Within DFT-LDA, Ru$_{2}$LaSi$_{2}$ (space group I4/mmm, #139) is found to have an electronic density of states near the Fermi level (within about 0.2 eV) of 0.427 states/eV per atom.
antiperovskite Sc$_{3}$BPb (+4.5% shear strain between [110] and [001]) was studied in PW91, where its calculated bandgap energy equals 0.00 eV.
Within DFT-LDA, Ti2TaPd3Ge3 (space group Amm2) is found to have an electronic density of states near the Fermi level (within about 0.2 eV) of 0.507 states/eV per atom.
Within r²SCAN, ordered Ge$_{0.25}$Si$_{0.75}$O$_{2}$ (space group P3, #143) (at 3 GPa) is found to have a m$_{e}$* of 0.59 m_e.